DFT results

Bi₅AuCa₈ (I4̄), neutral Va_Ca center (site 1 of 2), 28-atom host supercell by HSE06 hybrid DFT -> calculated maximum gap around the Fermi energy 0.250 eV, calculated highest occupied to lowest unoccupied eigenvalue gap 0.000 eV